compound, symmetry, functional, theoretical energy band gap [eV]
magnesium molybdenum oxide MgMo2O7, "P21, #4", DD-r²SCANH with spin-orbit coupling, 7.29